Pb3HfTi2O9 in P4mm was studied in DFT (PBEsol) (remark: doubtful: it relaxed to a cell whose proportions differ from the given one's by over 8%), where its formation energy from the elements equals -2.5 eV/atom.